one-shot HSE06 on r2SCAN+rVV10 orbitals and geometries gives an m-HfO2 (100) slab in vacuum (P21/c, 6 cation layers) (with 1 × (3 O replaced by 2 N) on each face per 27 Å² cell) (remark: not checked against measurements; the k-mesh can miss a band edge) an ionisation energy (mean of both faces) of 6.19 eV and an electron affinity (mean of both faces) of 2.48 eV.
r2SCAN+rVV10 predicts that a free-standing (001) slab of polar orthorhombic (Pca21) Hf0.5Zr0.5O2 with 6 cation layers (polar axis c, Hf and Zr in alternate planes, 1×2 cell, with 2 × (OH⁻ added on the positive face and H⁺ added on the negative face), doped with 2 Ga for Hf and 1 O vacancy per 53 Å² cell, dopants in the outermost cation layer at the polarization's positive face) (remark: not checked against measurements; sensitive to the arrangement of H; the k-mesh can miss a band edge) has an ionisation energy (polarization's positive face) of 6.71 eV, an ionisation energy (polarization's negative face) of 5.65 eV, an electron affinity (polarization's positive face) of 2.75 eV, an electron affinity (polarization's negative face) of 1.69 eV and a calculated band gap (counting any surface states) of 3.96 eV.
one-shot HSE06 on r2SCAN+rVV10 orbitals and geometries predicts that a free-standing (211) film of 5 cation layers cut from antipolar orthorhombic (Pbca) Hf0.5Zr0.5O2 (indexed on a 10.0 × 5.2 × 5.1 Å cell, Hf and Zr in alternate planes, in-plane lattice relaxed, with areas as cut, bare) (remark: this method missed its lab check; the k-mesh can miss a band edge) has an ionisation energy (from the bulk band edge, face with the higher vacuum level) of 8.28 eV and an ionisation energy (from the bulk band edge, face with the lower vacuum level) of 8.22 eV.
r2SCAN+rVV10 predicts that a free-standing (100) slab of polar orthorhombic (Pca21) ZrO2 with 6 cation layers (polar axis c, 1×2 cell, bare, doped with 1 Sn for Zr per 51 Å² cell, dopants in the second cation layer) (remark: not checked against measurements; the k-mesh can miss a band edge) has an ionisation energy (face near the dopants) of 7.58 eV, an ionisation energy (far face) of 7.39 eV, an electron affinity (face near the dopants) of 3.76 eV, an electron affinity (far face) of 3.57 eV and a calculated band gap (counting any surface states) of 3.82 eV.
one-shot HSE06 on r2SCAN+rVV10 orbitals and geometries predicts that an m-HfO2 (-111) slab in vacuum (P21/c, 6 cation layers) (with 2 H2O taken up on each face, doped with 1 Ti for Hf per 44 Å² cell, dopants in the middle layers) (remark: not checked against measurements; sensitive to the arrangement of H; the k-mesh can miss a band edge) has an ionisation energy (face with the higher vacuum level) of 7.27 eV, an ionisation energy (face with the lower vacuum level) of 7.17 eV, an electron affinity (face with the higher vacuum level) of 2.20 eV, an electron affinity (face with the lower vacuum level) of 2.10 eV and a calculated band gap (counting any surface states) of 5.07 eV.
one-shot HSE06 on r2SCAN+rVV10 orbitals and geometries predicts that a free-standing (-111) film of 6 cation layers cut from monoclinic (P21/c) ZrO2 (with 2 H2O taken up on each face, doped with 2 N for O and 1 O vacancy per 44 Å² cell, dopants in the second cation layer) (remark: not checked against measurements; sensitive to the arrangement of H; the k-mesh can miss a band edge) has an ionisation energy (face near the dopants) of 7.07 eV, an ionisation energy (far face) of 6.84 eV, an electron affinity (face near the dopants) of 2.71 eV, an electron affinity (far face) of 2.48 eV and a calculated band gap (counting any surface states) of 4.36 eV.
r2SCAN+rVV10 gives a freestanding (0001)-oriented film of wurtzite GaN (P63mc, 10 cation layers thick) (2×2 cell, with 3 × (OH⁻ added on the positive face and H⁺ added on the negative face) per 35 Å² cell) (remark: the same calculation in HSE06 missed its lab check; sensitive to the arrangement of H; the k-mesh can miss a band edge) an ionisation energy (from the bulk band edge, polarization's positive face) of 5.33 eV.
r2SCAN+rVV10 gives a free-standing (100) film of 6 cation layers cut from body-centred tetragonal (P42/mnm) AlN (indexed on a 5.3 × 5.3 × 3.1 Å cell, 2×1 cell, with 2 H2O taken up on each face per 33 Å² cell) (remark: not checked against measurements; sensitive to the arrangement of H; the k-mesh can miss a band edge) an ionisation energy (mean of both faces) of 5.37 eV, an electron affinity (mean of both faces) of 2.32 eV and a calculated band gap (counting any surface states) of 3.04 eV.
one-shot HSE06 on r2SCAN+rVV10 orbitals and geometries predicts that a free-standing (0001) film of hexagonal La2O3, space group P-3m1, 6 cation layers thick (indexed on a 3.9 × 3.9 × 6.1 Å cell, 2×2 cell, bare, doped with 2 N for O and 1 O vacancy per 53 Å² cell, dopants in the outermost cation layer) (remark: not checked against measurements; the k-mesh can miss a band edge) has an ionisation energy (face near the dopants) of 4.63 eV, an ionisation energy (far face) of 4.90 eV, an electron affinity (face near the dopants) of 1.89 eV, an electron affinity (far face) of 2.16 eV and a calculated band gap (counting any surface states) of 2.74 eV.